With DFT (PBE), we obtain for V2ZrHfO8 (C222) a density of 5.452 g/cm³, a mean distance to the nearest neighbour of 1.970 Å, a lattice constant a of 5.483 Å, a lattice constant b of 10.12 Å, a lattice constant c of 5.484 Å and a mean distance from the V site to its 6 nearest neighbours of 1.963 Å. Calculations on MoWP2I2 (P-6m2) with DFT (PBE) (remark: doubtful: it includes the strain energy of another functional's geometry) yield a formation energy of 0.32 eV per atom.